When hexagonal Cr₂Mn₃Ni₉P₇ (P6̄, no. 174) is calculated with r²SCAN, the mass per unit volume is 6.96 g/cc, the cohesive energy is 4.41 eV per atom and the density of states at the Fermi energy is 0.432 per eV per atom.
We ran r2SCAN+rVV10 on CsInSn2S6 (P-31m) and found that its mass per unit volume is 3.73 g/cc, its energy relative to competing phases is -7 meV/atom and its cohesive energy is 3.68 eV per atom. As measured, CsInSn2S6 (trigonal) has a density of 3.681 g/cm³ (calculated from X-ray cell).
We ran r2SCAN+D3 on tetragonal LiCl·6H₂O (I4̄, no. 82) and found that its mass per unit volume is 1.72 g/cc and its energy relative to competing phases is 35 meV/atom.
When monoclinic Ca₅N₆ (C2/m, no. 12) is calculated with r²SCAN, the mass per unit volume is 2.89 g/cc, the energy relative to competing phases is 56 meV/atom, the cohesive energy is 4.30 eV per atom and the density of states at the Fermi energy is 0.25 per eV per atom.
When monoclinic NaLi₅B₂N₄ (P2/c, no. 13) is calculated with r²SCAN, the mass per unit volume is 1.92 g/cc, the energy relative to competing phases is 14 meV/atom and the cohesive energy is 4.28 eV per atom.
When RbBrF6 (R-3m) is calculated with r²SCAN, the mass per unit volume is 3.50 g/cc.
We ran GGA-PBE on monoclinic RbNbMo₂Te₃ (P2₁/m, no. 11) and found that its mass per unit volume is 5.93 g/cc, its energy relative to competing phases is -9 meV/atom, its cohesive energy is 4.46 eV per atom and its density of states at the Fermi energy is 0.42 per eV per atom.
When orthorhombic LaCrSe₃ (Pnma, no. 62) is calculated with r²SCAN, the mass per unit volume is 6.02 g/cc, the energy relative to competing phases is 41 meV/atom and the cohesive energy is 4.56 eV per atom.